Calculated properties

| formula | symmetry | case | theory | remark | result | lab value |
|---|---|---|---|---|---|---|
| orthorhombic NScZn | Pbcm | - | r²SCAN | - | net spin moment 0.0 μB/atom | - |
| Co3Ga4 | P4/mmm | (101) surface | r²SCAN | - | surface energy per unit area 1.7 J m⁻² | - |
| AlGeSe | P-3m1 | - | r²SCAN+rVV10 | - | atomic volume 24 Å^3/atom | - |
| orthorhombic Ba$_{4}$CoS$_{5}$ | Pnma | - | r²SCAN | - | atomic volume 29 Å^3/atom | - |
| tetragonal manganese cobaltite | P4$_{1}$22 | - | r²SCAN+U | - | compression modulus 182 GPa | - |
| trigonal InN$_{2}$Y | P-3m1 | - | r²SCAN | - | net spin moment 0.0 μB/atom | - |
| ScC3N5 | P1 | - | r²SCAN+rVV10 | - | E$_{f}$ -0.5 eV per atom | - |
| tetragonal Ga$_{2}$NiTiV$_{4}$ | P-4m2 | - | r²SCAN | - | largest atomic magnetic moment 1.01 Bohr magnetons; J$_{s}$ 0.00 T; absolute spin polarisation at the Fermi level 0.00 %; energy gain of the FM state over the most stable alternative spin configuration -11 meV per magnetic atom | - |
| orthorhombic O$_{6}$Os$_{2}$Pd | Immm | - | r²SCAN | - | compression modulus 234 GPa | - |
| rhombohedral Mg$_{5}$P$_{3}$(0001) surface | R-3m | - | r²SCAN+rVV10 | - | work function 3.6 eV | - |
| cubic HfO$_{12}$Sr$_{4}$V$_{3}$ | Im-3m | - | r²SCAN | - | largest atomic magnetic moment 0.79 Bohr magnetons; J$_{s}$ 0.15 T; energy gain of the FM state over the most stable alternative spin configuration 16 meV per magnetic atom | - |
| AgNb2Br2F12 | P-1 | - | HSE | - | theoretical direct band gap 1.69 eV | - |
| L10 GaMn | P4/mmm | - | r²SCAN | - | net spin moment 0.0 μB/atom | - |
| monoclinic O$_{6}$RuTi$_{2}$ | P2$_{1}$/c | - | r²SCAN+U | - | maximum altermagnetic spin splitting 0.37 eV; average AM spin splitting 0.080 eV; energy gain of the most stable altermagnetic configuration over the lowest non-altermagnetic one 0.0 meV per magnetic atom | - |
| orthorhombic silicon monotelluride | Cmc2$_{1}$ | - | a photovoltaic cell's simulation (drift-diffusion, with HSE06's gap and AMSET on r²SCAN's bands) | - | PCE under solar illumination 5.5 %; fill factor under solar illumination 60 %; short-circuit current density J$_{sc}$ normalized to solar irradiance 317 mA/W; open-circuit voltage under solar illumination 0.29 V | - |
| V3O4 | Fdd2 | - | r²SCANh | - | atomic volume 10 Å^3/atom | - |
| orthorhombic Au$_{2}$IrO$_{5}$Pt$_{2}$ | Pmn2$_{1}$ | - | r²SCAN | - | E$_{f}$ -0.5 eV per atom | - |
| ScAgSn | P4/nmm | no spin | r²SCAN | - | theoretical electronic band gap 0.0 eV | - |
| monoclinic AgF$_{14}$Fe$_{4}$ | P2$_{1}$/c | - | HSE | - | E$_{f}$ -2.4 eV per atom | - |
| P2O5 | Pnma | - | HSE06+D3 | - | bulk modulus calculated with the HSE06 hybrid functional 44 GPa; modulus of rigidity from HSE06 29 GPa; Young's modulus calculated with HSE06 71 GPa | P2O5 (amorphous): bulk modulus = 25.3 GPa, shear modulus = 12.1 GPa, Young's modulus = 31.4 GPa |
| orthorhombic CuPd$_{2}$Rb$_{2}$S$_{4}$ | Cmcm | - | r²SCAN+rVV10 | the magnetic order is undecided | net spin moment 0.0 μB/atom | - |
| AlPO4 | Cc | - | HSE | - | theoretical electronic band gap 7.1 eV | AlPO4 (phase not stated): optical gap = 8.1 eV |
| monoclinic LaNbS$_{6}$Sc$_{2}$ | P2$_{1}$/c | - | r²SCAN+rVV10 | - | E$_{f}$ -2.0 eV per atom | - |
| triclinic Fe$_{2}$(S$_{2}$)(SO$_{4}$)$_{2}$·22H$_{2}$O | P-1 | - | r²SCAN+rVV10 | - | volumetric mass density 1.84 g/cm3; E$_{hull}$ (compound itself excluded from the hull) 27 meV/atom; energy of cohesion 3.72 eV per atom | - |
| chalcopyrite ZnSnP2 | I-42d | - | HSE | - | theoretical direct band gap 1.68 eV; bandgap calculated with spin–orbit coupling (SOC) 1.65 eV | band gap = 1.45 eV (chalcopyrite), band gap = 1.45 eV (298 K) |
| triclinic Ba$_{2}$MoN$_{2}$ | P-1 | - | r²SCAN | - | volumetric mass density 5.41 g/cm3; E$_{hull}$ (compound itself excluded from the hull) 147 meV/atom; energy of cohesion 4.58 eV per atom; density of states at the Fermi level 0.19 per eV per atom | - |
| MoTe | P63/m | - | r²SCAN+rVV10 | - | net spin moment 0.0 μB/atom | - |
| Ti6Al2N | I4/mmm | - | r²SCAN | - | atomic volume 15 Å^3/atom | - |
| YAgO2 | P63/mmc | (10-10) surface | r²SCAN | - | surface energy per unit area 0.8 J m⁻² | - |
| rhombohedral B$_{8}$Cr$_{3}$Mn | R-3m | - | r²SCAN | - | modulus of rigidity 229.5 GPa; tensile modulus 528 GPa | - |
| rhombohedral FeCmO$_{3}$ | R3c | - | r²SCAN+U | - | volumetric mass density 9.83 g/cm3; E$_{hull}$ (compound itself excluded from the hull) 30 meV/atom | - |
| orthorhombic ferric selenide | Pmmn | - | r²SCAN | - | current spin polarization along the optimal direction 0.00 %; maximum altermagnetic spin splitting 0.00 eV; average AM spin splitting 0.000 eV; energy gain of the most stable altermagnetic configuration over the lowest non-altermagnetic one -316.9 meV per magnetic atom | - |